DFT results

* clean C54 TiSi2(001) surface, Cl atom (bonded to H, and to Ti of the surface) of intact adsorbed HCl, 0.64 nm⁻² coverage: r2SCAN+rVV10 (remark: the thin slab distorts; the surface is metastable, as it has a lower form; at best metastable, as a reacted form is lower) bond length Cl-H 1.29 Å, bond length Cl-Ti (to the surface) 2.65 Å, height above the adsorbate-free surface's top heavy atom 2.6 Å